First-principles data

r2SCAN predicts that F substituting for O (next to 2 Ta) in Ba3ScTa2O9 [P-3m1] (1 in 18) has a near-Fermi-level density of states (DOS, window half-width ≈ 0.4 eV) of 0.247 states/eV per atom.